compound, symmetry, case, functional, remark, result
anatase TiO2, I41/amd, "vacancy of Ti, net spin 1 μB at charge -1 and 0 μB at charge -2, in a metastable form at charge -2", HISS, one charge is never the lowest (negative U); such values missed their lab check, "Franck–Condon energy EFC in final charge state -1, from the ground-state geometry of initial charge state -2 1.72 eV; Huang–Rhys factor S for relaxation in charge state -1 from the geometry of charge state -2 30; 1D effective phonon energy ħΩ, charge -1, -1/-2 CCD 53 meV; Franck–Condon energy EFC in final charge state -2, from the ground-state geometry of initial charge state -1 1.66 eV; Huang–Rhys factor S for relaxation in charge state -2 from the geometry of charge state -1 27; 1D effective phonon energy ħΩ, charge -2, -1/-2 CCD 58 meV"
ordered Hf0.5Zr0.5O2, "Pc, No. 7", "hydrogen–tungsten defect pair (H_{i}–W_{Hf}), M_tot = 1 μ_B at q = 0, M_tot = 2 μ_B at q = -1, metastable state at q = 0", DD-r2SCAN, such values missed their lab check, "Franck–Condon energy EFC in final charge state 0, from the ground-state geometry of initial charge state -1 1.12 eV; Huang–Rhys factor S for relaxation in charge state 0 from the geometry of charge state -1 24; 1D effective phonon energy ħΩ, charge 0, 0/-1 CCD 41 meV; Franck–Condon energy EFC in final charge state -1, from the ground-state geometry of initial charge state 0 1.15 eV; Huang–Rhys factor S for relaxation in charge state -1 from the geometry of charge state 0 26; 1D effective phonon energy ħΩ, charge -1, 0/-1 CCD 38 meV"
4H-SiC, P63mc, "Si on C's site next to interstitial H, on the hexagonal site of C, net spin 0 μB at charge +1 and 1 μB at charge 0, in a metastable form at charge +1", hybrid DFT (HSE06), one charge is never the lowest (negative U); from an extrapolated curve; such values missed their lab check, "Franck–Condon energy EFC in final charge state 0, from the ground-state geometry of initial charge state +1 1.46 eV"
cubic indium(III) oxide, -, "vacancy–titanium defect pair (VO–TiIn), 6-coordinate In site, mean In–O bond length 2.19 Å, spin-only moments 1 μB (charge +2) and 0 μB (charge +1), charge +1 in a higher-lying local minimum", DD-r2SCAN, a lower state was found; one charge is never the lowest (negative U); the pair isn't bound at some charges; such values missed their lab check, "Franck–Condon energy EFC in final charge state +2, from the ground-state geometry of initial charge state +1 0.70 eV; Huang–Rhys factor S for relaxation in charge state +2 from the geometry of charge state +1 32; 1D effective phonon energy ħΩ, charge +2, +2/+1 CCD 16 meV; 1D effective phonon energy ħΩ, charge +1, +2/+1 CCD 16 meV"